DFT results

Calculations on the 180° domain wall on (010) in polar orthorhombic (Pca21) HfO2 (with the tetragonal pattern reversed and the polar layers in register, which is locally Pbca, at -1% biaxial strain across the polar axis) with r2SCAN+rVV10 yield an avg. Hf bond length, mid-domain of 2.134 angstrom, a mean Hf bond length at the domain wall of 2.132 angstrom and a mean Hf bond length at the transition state for domain-wall motion of 2.122 angstrom.